Compound	Space group	Functional	ΔHf [eV per atom]
AgLu2C	R-3m, no. 166	r²SCAN+SOC	-0.41